When an isolated pair of neutral Mo and Rh atoms (lowest electronic state found, relative to the separate atoms) is calculated with scalar-relativistic MP2 (remark: not checked against measurements; far from CCSD(T), as second order isn't enough), the E_int at R = 1.4 Å is 18.91 eV, the E_int at R = 1.5 Å is 8.343 eV and the E_int at R = 1.6 Å is 2.014 eV. When C at the Σ11 (332)[1-10] symmetric tilt grain boundary in bcc Mo (substituting for Mo 0.7 Å from the boundary plane, one solute atom per 0.93 nm²) is calculated with DFT (r2SCAN) (remark: this method missed its lab check; the solute relaxes over 1 Å off that site), the solute binding energy relative to an interstitial site in bulk Mo, negative if bound is -0.40 eV. We ran LAK on r²SCAN geometries on an In atom (bonded to 5 O; 3.98 Å from the defect) at an O vacancy holding one H (charge +1; as H on metal; the missing O was bonded to 1 In and 2 Ga; nearest metals Ga at 2.1 Å, In at 2.3 Å, Ga at 2.7 Å, Ga at 3.3 Å and In at 3.5 Å) in amorphous ternary oxide containing indium and gallium in a mole ratio of 3 to 1 (remark: such values missed their lab check, which had only other elements; a learned potential made the glass) and found that its ¹¹⁵In C_Q is -261 MHz. When the reaction O-[C6H15Si]* + Hf(NMe2)4 → O-Hf(NMe2)3* + [C6H15Si]NMe2 (Hf(NMe2)4 = tetrakis(dimethylamido)hafnium) at a full inhibitor layer of butyl(dimethylamino)dimethylsilane (bound by SiMe2(nBu)(NMe2) + H* → SiC6H15* + C2H7N; 2.1 per nm²) on non-crystalline SiO2 with 4.1 surface OH groups per square nanometer (1.45 nm² cell) is calculated with ωB97M-V//r²SCAN+rVV10 (remark: not checked against measurements; one patch of a glass that a learned potential made; the slab has a lower form), the ΔE_rxn (separated reactants → adsorbed products) is 0.19 eV.